When polar o-HfO₂ with 9.38% of the cations replaced by Mg and 4.69% of the O sites left vacant as compensation (zero stress, single Hf₂₉Mg₃O₆₁ SQS, single domain, axis 1 ∥ long axis, axis 3 ∥ P (fluorite reference)) is calculated with DFT-LDA (remark: not checked against measurements; uncertain, as one strain is very soft), the piezoelectric constant d31 is 24.5 pm/V, the piezoelectric constant d32 is -12.6 pm/V, the piezoelectric constant d15 is 37.2 pm/V and the piezoelectric constant d24 is 42.1 pm/V.